[PBEsol] HfPtSi in Pnma, No. 62, (010) surface, film 7.7 angstroms in thickness: ⟨dNN⟩ = 2.505 angstrom, film thickness measured between the outermost atomic centers = 6.216 angstrom, minimum distance between any two atoms = 2.358 angstrom